## MoTiSr2O6 [P4/mmm, no. 123]
PBEsol results
heat of formation: -2.93 eV atom⁻¹

## Mg4S3Te [Cm, no. 8]
PET-MAD-S 1.6 (machine-learned potential) results
heat of formation: -1.48 eV atom⁻¹

## NbWS4 [P-6m2, no. 187]
PBE+D3(BJ) results
heat of formation: -1.04 eV atom⁻¹

## w-boron monoarsenide
WC results
heat of formation: -0.01 eV atom⁻¹

## EuZrO2Cl2 [P4mm]
r2SCAN results
remark: doubtful: it includes the strain energy of another functional's geometry
heat of formation: -3.04 eV atom⁻¹

## GaAlSc2O6 [R3, no. 146]
LDA results
remark: doubtful: it includes the strain energy of another functional's geometry
heat of formation: -3.30 eV atom⁻¹

## NaAuCl2 [P4/mmm]
PET-OMat-S (machine-learned potential) results
heat of formation: -0.96 eV atom⁻¹

## germanium oxide [Ima2, no. 46]
MACE-MPA-0+D3(BJ) (machine-learned potential) results
heat of formation: -1.78 eV atom⁻¹
experiment: GeO2 (phase not stated): formation enthalpy = -580 kJ/mol (298 K)